Calculated properties

r2SCAN predicts that TaNb14Sb (space group P4/mmm) has an electrons per atom (filled shells, Sb 5p) of 3.4 and a band centre from the Fermi level (filled shells, Sb 5p) of -4.31 eV. r2SCAN gives Zr6TiZn5 (space group Cmmm) an electrons per atom (filled shells, Zr 4d) of 3.5, a band centre from the Fermi level (filled shells, Zr 4d) of -1.54 eV, an electrons per atom (filled shells, Ti 3d) of 2.9, a band centre from the Fermi level (filled shells, Ti 3d) of -1.11 eV, an electrons per atom (filled shells, Zn 3d) of 9.9 and a band centre from the Fermi level (filled shells, Zn 3d) of -7.11 eV.